{"compound": "ordered PtS₀.₂₅Se₁.₇₅", "space_group": "P3m1", "system": "neutral H interstitial defect (Hᵢ), 36 atoms per supercell", "method": "vdW-DF-C09", "density of states within about 0.4 eV of the Fermi level [states/eV per atom]": 0.221}